First-principles data

At the PBEsol ΔSCF on r²SCAN+rVV10 geometries level, a surface Co atom (bonded to 9 Co, and to Cl and Mo of the adsorbate; 0.2 Å above the adsorbate-free surface's top heavy atom) beside reacted MoOCl4 (split into Cl2MoO (on Co) and 2 × Cl (on Co)) on clean Co(0001) surface (adsorbed at an areal density of 1.19/nm²) (remark: its lab check passed, but had no case like this; other products may be lower; about the mean of a spin-split line) shows a Co 2p3/2 core-level shift with respect to the substrate line of -0.14 eV. At the RPBE ΔSCF on r²SCAN+rVV10 geometries level, a surface Co atom (bonded to 7 Si, and to Si of the adsorbate; 0.4 Å below the adsorbate-free surface's top heavy atom) beside reacted SiMeCl3 (split into CH3Cl2Si (on Co and Si) and Cl (on Co and Si)) on clean Si-Co-Si trilayer-terminated CoSi2(111) (adsorbed at an areal density of 0.91/nm²) (remark: its lab check passed, but had no case like this; other products may be lower) shows a Co 2p3/2 core-level shift with respect to the substrate line of 0.24 eV.